## Hf₃Ir₂CuAl₃ in P31m, no. 157, platinum atom occupying an iridium lattice site (PtIr), 1 in 6
LDA results
remark: doubtful: it includes the strain energy of another functional's geometry
substitution energy: -0.26 eV

## FeCoNi2Pt4 in I4/mmm
r²SCAN results
bulk modulus: 230 GPa

## PbTe2 in Pa-3
r²SCAN results
lattice constant a: 7.744 Å
density: 6.613 g/cm³
mean distance to the nearest neighbour: 2.931 Å
shortest distance between two atoms: 2.758 Å

## Co₄Si₅ in P2₁/m, no. 11, gold atom occupying a cobalt lattice site (AuCo) (site 1 of 4), 1 in 16
r²SCAN results
lattice constant a: 5.515 Å
lattice constant b: 3.462 Å
lattice constant c: 11.61 Å
mean distance from the doped site to its 6 nearest neighbours: 2.481 Å
change in volume per atom: 2.275 %